Simulation summary

Y3C2 in R-3m, -1.6% biaxial strain in the (11-20) plane; PBEsol; DOS near E$_F$ (about ±0.2 eV) 0.399 states/eV per atom; E$_{strain}$ 4.327 meV atom⁻¹; mean in-plane stress (negative in compression) -2.121 GPa
SnNiRhLaSb in P4/nmm; PBEsol+SOC; DOS near E$_F$ (about ±0.2 eV) 0.624 states/eV per atom
ZrFeSi in P4/nmm; optB88-vdW; DOS near E$_F$ (about ±0.2 eV) 0.503 states/eV per atom
CdO in Fm-3m, +2% biaxial strain in the (001) plane; r²SCAN; DOS near E$_F$ (about ±0.2 eV) 0.060 states/eV per atom; E$_{strain}$ 6.400 meV atom⁻¹; mean in-plane stress (negative in compression) 3.863 GPa